DFT results

Task: estimate the r2SCAN+D4 result for ScS2C2N2Cl in #12.
Answer: magnetic moment per atom 0.00 μB/atom

Q: What does DFT-r2SCAN give for Ca2TlAsTe4 in #8?
A: The magnetic moment per atom is 0.00 μB/atom.

Task: estimate the DFT-r2SCAN result for potassium calcium fluoride (KCaF3) in #63.
Answer: magnetic moment per atom 0.00 μB/atom

Task: estimate the DFT-PBEsol result for intermetallic LiY2Ga in #225.
Answer: magnetic moment per atom 0.00 μB/atom

Q: What does DFT-r2SCAN give for the potassium silver arsenide KAg2As in #129?
A: The magnetic moment per atom is 0.00 μB/atom.

Task: estimate the DFT-r2SCAN result for the yttrium platinum hydride Y2PtH4 in #139.
Answer: magnetic moment per atom 0.00 μB/atom

Task: estimate the r2SCAN+D3 result for Ca3TeBr4 in P-3m1.
Answer: magnetic moment per atom 0.00 μB/atom

Task: estimate the DFT-r2SCAN result for tetragonal Zn2BaAs2.
Answer: magnetic moment per atom 0.00 μB/atom

Task: estimate the DFT-r2SCAN result for intermetallic Li2Pt in #191.
Answer: magnetic moment per atom 0.00 μB/atom

Task: estimate the DFT-PBE result for the beryllium aluminum boride BeAlB4 in #65.
Answer: magnetic moment per atom 0.00 μB/atom

Task: estimate the DFT-HSE06 result for lithium orthoniobate (Li3NbO4) in #5.
Answer: magnetic moment per atom 0.00 μB/atom

Task: estimate the DFT-PBEsol result for Li2SbTe5 in #123.
Answer: magnetic moment per atom 0.00 μB/atom

Task: estimate the optB86b-vdW result for indium(I) iodide (InI) in #225.
Answer: magnetic moment per atom 0.00 μB/atom

Q: What does r2SCAN+rVV10 give for ordered BaGe2.5Si0.5 in #38?
A: The magnetic moment per atom is 0.00 μB/atom.

Q: What does DFT-r2SCAN give for intermetallic ReAl3 in #71?
A: The magnetic moment per atom is 0.00 μB/atom.

Task: estimate the r2SCAN+rVV10 result for OsK2ONI5 in #62.
Answer: magnetic moment per atom 0.00 μB/atom

Q: What does r2SCAN+rVV10 give for Zn4B6O13 in #217?
A: The magnetic moment per atom is 0.00 μB/atom.

Q: What does r2SCAN+D4 give for YSbTe4 in P4mm?
A: The magnetic moment per atom is 0.00 μB/atom.

Task: estimate the DFT-r2SCAN result for YLaB2N2 in #38.
Answer: magnetic moment per atom 0.00 μB/atom

Q: What does r2SCAN+U give for lanthanum cobaltite (LaCoO3) in #167?
A: The magnetic moment per atom is 0.00 μB/atom.
Experimentally, LaCoO3 (perovskite, pseudocubic) has a saturation moment per atom of 0.7 μB (10 K, per Co, at 25 kOe in plane; epitaxial film, tensile-strained on SrTiO3/Si(100), SQUID magnetometry).

Task: estimate the r2SCAN+rVV10 result for BaIn2Te4 in P1.
Answer: magnetic moment per atom 0.00 μB/atom

Task: estimate the DFT-r2SCAN result for NiBi6Br in Cm.
Answer: magnetic moment per atom 0.00 μB/atom

Task: estimate the DFT-HSE06 result for γ-copper(I) bromide.
Answer: magnetic moment per atom 0.00 μB/atom

Q: What does DFT-r2SCAN give for intermetallic BaIrIn2 in #63?
A: The magnetic moment per atom is 0.00 μB/atom.

Q: What does DFT-PBE give for Sr3Ag2Te2 in R-3m?
A: The magnetic moment per atom is 0.00 μB/atom.

Q: What does r2SCAN+rVV10 give for NaZnP in P63/mmc?
A: The magnetic moment per atom is 0.00 μB/atom.

Task: estimate the r2SCAN+rVV10 result for Pb(N3)Cl in P21/m.
Answer: magnetic moment per atom 0.00 μB/atom

Q: What does DFT-HSE06 give for double perovskite CaBa2TeO6?
A: The magnetic moment per atom is 0.00 μB/atom.

Task: estimate the DFT-r2SCAN result for Hf2Sc2N2S3 in #166.
Answer: magnetic moment per atom 0.00 μB/atom

Task: estimate the DFT-r2SCAN result for intermetallic AgGaAl6 in #166.
Answer: magnetic moment per atom 0.00 μB/atom

Task: estimate the r2SCAN+rVV10 result for the zinc gallium aluminum selenide ZnGaAlSe4 in #82.
Answer: magnetic moment per atom 0.00 μB/atom

Task: estimate the DFT-r2SCAN result for intermetallic LiMgGa in #156.
Answer: magnetic moment per atom 0.00 μB/atom